Calculated properties

PET-OMAD-S (machine-learned potential) predicts that Hg2SeS (P-4m2) has an energy of mixing from HgS and HgSe in the F-43m structure of 4.503 meV/atom.